| Formula | Symmetry | Method | Remark | Highest zone-center phonon frequency [cm⁻¹] |
|---|---|---|---|---|
| Pb6S3Se2Te | C2/m, monoclinic | DFT-PBEsol | without LO-TO splitting | 193 |